Computed values

Task: estimate the DSH result for ZrGeO4 (P4/nbm).
Answer: calculated band gap E_g 6.55 eV

Q: What does PBEsol give for the Lu-Mn-Al compound LuMnAl (Imma, #74)?
A: The crystal density is 8.310 g/cm3, the average nearest-neighbor distance is 2.739 Å, the unit-cell parameter a is 5.145 Å, the unit-cell edge length b is 5.389 Å, the length of lattice vector c is 7.406 Å and the average Lu-site bond length (16 nearest neighbors) is 3.117 Å.

Task: estimate the PBEsol result for MgSc2GeO6 (P-6m2, #187).
Answer: cell volume per atom 11.1 Å³ per atom

Q: What does r2SCAN+D3(BJ) give for Zr3S3Se2Te (Cm) (-4.5% biaxial strain in the (001) plane)?
A: The first-shell Se bond distance (max.) is 2.684 Å and the strain perpendicular to the (001) plane is 2.499 %.

Q: What does r2SCAN give for SrLaAsSe (R3m)?
A: The cell volume per atom is 30.6 Å³ per atom.

Q: What does r2SCAN give for Ga4AlN2As3 (Imm2)?
A: The cell volume per atom is 17.3 Å³ per atom.

Q: What does PBEsol give for Al2Hf2O7 (C2/m)?
A: The calculated band gap E_g is 3.52 eV.

Q: What does r2SCAN give for TiAlO3 (R-3) (+0.5% biaxial strain in the (0001) plane)?
A: The net spin moment is 0.20 μB/atom.

Task: estimate the PBEsol+D3 result for the cesium beryllium arsenide CsBe4As3 (P4/mmm, #123) (uniaxially strained by -3% along [001]) (remark: doubtful).
Answer: average electron effective mass 0.33 mₑ

Task: estimate the PET-MAD-S 1.6 (machine-learned potential) result for the sodium barium bismuth antimonide Na8Ba2Bi3Sb (Pm, #6).
Answer: formation energy per atom -0.73 eV atom⁻¹

Q: What does LDA give for CsCrSO6 (P312, #149) (UUD spin structure)?
A: The largest on-site spin moment is 0.857 μ_B and the energy relative to the ferromagnetically initialized state is -8.042 meV per Cr atom.

Q: What does PBEsol give for the barium rhodium zinc selenide Ba2RhZnSe6 (Fm-3m, #225)?
A: The cell volume per atom is 24.8 Å³ per atom.